With DFT-r2SCAN, we obtain for ordered Zr0.5Ti0.5N in P6_3/mmc an E_form of -1.84 eV atom⁻¹.
With G0W0@r2SCAN (with r2SCAN's spin-orbit coupling added), we obtain for V2LaSrKO8 in R3m a computed lowest direct G₀W₀ quasiparticle gap including SOC of 5.80 eV and a computed direct QP gap minus fundamental QP gap (G_0W_0, SOC included) of 0.24 eV.